DFT results

B at the (11-23)[1-100] symmetric tilt grain boundary in hcp Ru, one solute atom per 0.83 nm²
functional: DFT-r2SCAN
remark: this method missed its lab check
min E_seg vs. interstitial solute in bulk Ru (E_seg < 0: segregation favored): -2.09 eV

dissociative ionization of gaseous InFCl into InF + Cl⁺ + 2 e⁻ by electron impact
functional: PBE0-D3(BJ)//ωB97X-D3(BJ)
remark: not checked against measurements
Eth (thermochemical, 0 K): 14.78 eV

the aqueous equilibrium [Sr(H2O)9]²⁺ + C2H6O7P2²⁻ ⇌ [Sr(C2H6O7P2)(H2O)5] + 4 H2O, ligand, in any protonation state: 1-hydroxyethane-1,1-diphosphonate
functional: PBE0-D3(BJ)/SMD//B3LYP-D4 with 12 explicit outer waters
remark: the same calculation in ωB97M-V/SMD missed its lab check; the method's mean absolute error on like measurements is 2.2 log units
lg K for complex formation at 25 °C: 5.7

CoCl2 (10-14), reaction Co* + 2 Cl* + 2 CH3OH(g) → Co vacancy + Co(OCH3)2(g) + 2 HCl(g) at a top Co atom (originally bonded to 5 Cl), 1.49 nm² surface cell
functional: HSE06-D3(BJ)//r2SCAN+rVV10
remark: r2SCAN+rVV10 missed its lab check on which materials etch
ΔE_rxn per atom removed (overall reaction): 4.70 eV